First-principles data

According to transition-state theory on r2SCAN+rVV10, MoF6 adsorbed on a full inhibitor layer of ethanol (bound by EtOH + OH* → C2H5O* + H2O; 5.4 per nm²) on amorphous Al2O3 with 7.2 OH per nm² (1.11 nm² cell) (remark: not checked against measurements; one patch of a glass that a learned potential made; the adsorbed precursor has a lower state, perhaps behind a barrier; the slab has a lower form; with estimated vibrations) has a log10 of the rate coefficient for molecular desorption in s⁻¹ at 250 °C of 11.9.

At the HSE06 + Boltzmann transport with a constant mean free path level, Chevrel-phase YMo$_6$S$_8$ in R$\bar{3}$, no. 148 (r²SCAN geometry) (remark: not checked against measurements) shows a [ρ(B) − ρ(0)]/ρ(0) (orbital, B ⊥ J, mean of three axes, Bλ = 100 T nm) of 1.2 %, a [ρ(B) − ρ(0)]/ρ(0) (orbital, B ⊥ J, mean of three axes, Bλ = 1000 T nm) of 28 %, a longitudinal orbital MR ratio [ρ(B) − ρ(0)]/ρ(0) at Bℓ = 100 T nm, three-axis mean of 0.45 % and a longitudinal orbital MR ratio [ρ(B) − ρ(0)]/ρ(0) at Bℓ = 1000 T nm, three-axis mean of 15 %.

According to DFT (r2SCAN), a Ta interstitial defect in paratellurite (TeO$_2$) (remark: this charge state isn't settled) has a nearest-neighbour Ta–O distance, charge state +5 of 1.86 Å, a nearest-neighbour Ta–O distance, charge state +3 of 1.83 Å and a nearest-neighbour Ta–O distance, charge state +1 of 1.94 Å.

According to LAK on r2SCAN geometries, an O atom (bonded to 4 In at 2.09 to 2.23 Å) in amorphous-phase In$_2$O$_3$ (undefected host, quenched structure no. 4) (remark: such values missed their lab check; a learned potential made the glass; the sign means little, as η is near 1) has a C_Q (e²qQ/h) of ¹⁷O of -0.82 MHz.

According to r2SCAN-D4//ωB97X-D3(BJ), the gas-phase formation of AlH(CH$_3$)Cl and SiCl$_3$CH$_3$ from AlH(CH$_3$)$_2$ and SiCl$_4$ via ligand exchange (remark: not checked against measurements) has a ΔH$_r$(T = 298 K) of -100.7 kJ mol⁻¹.

According to DFT (r2SCAN), N on O's site next to interstitial H in α-quartz SiO2 in P3221 (charge 0) (remark: such values missed their lab check; the frozen core may make Si's shifts 10 to 20% too large) has an initial-state contribution to the Si 2p XPS binding-energy shift from the pristine crystal, averaged over 2 atoms 1.9 Å from the defect centre of -0.33 eV, an initial-state Si 2p core-level binding energy shift relative to the pristine crystal for an atom 3.3 Å from the defect center of 0.05 eV and an initial-state Si 2p core-level binding energy shift relative to the pristine crystal for an atom 3.5 Å from the defect center of 0.12 eV.

According to PBEsol + non-self-consistent spin-orbit coupling on rescaled r2SCAN geometries, a freestanding 0.67-nm-thick (111)-oriented thin film of Ta in Im$\bar{3}$m, no. 229 (7 atomic layers thick, [10$\bar{1}$] transport direction, T = 300 K) (remark: not checked against measurements; functionals differ widely on its moments) has a conductance per unit width in the ballistic limit (Fermi energy shifted by -0.2 eV) of 6.40 G₀/nm, a conductance per unit width in the ballistic limit (Fermi energy shifted by -0.1 eV) of 6.49 G₀/nm, a conductance per unit width in the ballistic limit (Fermi energy shifted by +0.1 eV) of 5.03 G₀/nm and a conductance per unit width in the ballistic limit (Fermi energy shifted by +0.2 eV) of 4.52 G₀/nm.

At the PBE0-D3(BJ)//ωB97X-D3(BJ) level, the gas-phase dissociative electron attachment e⁻ + B2(OH)4 → B(OH)2⁻ + B(OH)2 (parent molecule: tetrahydroxydiboron) (remark: not checked against measurements) shows a minimum energy thermochemically required for the reaction at 0 K of 3.87 eV.